First-principles data

According to HSE06-D3(BJ) on r2SCAN+rVV10 geometries, a 5-layer stack of BN in Ab Ca Ab Ca Ab stacking (sites lettered from the bottom, anions in capitals) (remark: not checked against measurements) has an electrostatic potential offset between vacuum plateaus (top minus bottom) of 0.0 mV and a P_2D (out of plane, positive upward) of 0.000 pC/m.